Calculated properties

| formula | space group | case | method | result |
|---|---|---|---|---|
| monoclinic bismuth disulfide | No. 12 | - | HSE06+D3 | lattice parameter along the a axis 15.76 angstrom; lattice constant b 4.015 angstrom; lattice parameter c 11.51 angstrom; crystal density 6.268 g cm⁻³; average nearest-neighbour interatomic distance 2.408 angstrom; β (conventional cell) 127.4 deg |
| rhombohedral NaNCO | No. 160 | phosphorus replacing nitrogen (P(N)), site fraction 1/8 | GGA-PBEsol | lattice parameter along the a axis 3.697 angstrom; lattice parameter c 15.21 angstrom; ⟨d_NN⟩ at the dopant site 1.591 angstrom; atomic volume change ΔΩ/Ω_0 6.076 % |